Calculated properties

r²SCAN predicts that hexagonal Zr₃TlN₂ (space group P6₃/mmc) has a formation energy of -1.36 eV/atom.